Crystal; Symmetry; Functional; Excess enthalpy over a mechanical mixture of P4/nmm MgCuAs and P4/nmm MgCuP [meV per atom]
Mg4Cu4AsP3; I4mm; rMS-RPBEl; 4.451